{"formula": "substitutional indium (In_Hf) near the interface in an amorphous HfO2-on-In2O3 stack, both layers amorphous", "case": "0.4 Å from interface 1 in a-HfO2, coordinated by 6 O", "xc": "HSE", "remark": "one site in one model; this method missed its lab check", "isotropic O-17 hyperfine coupling of the atom with the most spin (charge state 0) [MHz]": -51.5}
{"formula": "O_i near the a-Al2O3/a-InGa3Zn2O8 interface", "case": "on the a-InGa3Zn2O8 side, 6.9 Å from interface 2, bonds: 2 O at charge +2, 1 Ga and 2 In at charge -2", "xc": "HSE", "remark": "one site in one model; the defect moves or rebonds away from this site; its depth differs with its charge; this method missed its lab check", "isotropic O-17 hyperfine coupling of the atom with the most spin (charge state -1) [MHz]": -56.4}
{"formula": "O interstitial near the amorphous Al2O3/bixbyite In2O3(001) interface", "case": "7.5 Å into the bixbyite In2O3 from interface 1, bonded to 1 In + 2 O at charge +2, bonded to 4 In at charge -2", "xc": "HSE", "remark": "one site in one model; the defect moves or rebonds away from this site; its depth differs with its charge; this method missed its lab check", "isotropic O-17 hyperfine coupling of the atom with the most spin (charge state -1) [MHz]": -39.9}
{"formula": "O_i near the a-SiO2/a-InGaZnO4 interface", "case": "in a-InGaZnO4, 5.7 Å from interface 1, bonded to 1 In, 1 O and 1 Zn for q = +2, to 2 Ga, 1 In and 1 Zn for q = -2", "xc": "HSE", "remark": "one site in one model; its depth differs with its charge; this method missed its lab check", "isotropic O-17 hyperfine coupling of the atom with the most spin (charge state +1) [MHz]": -50.2}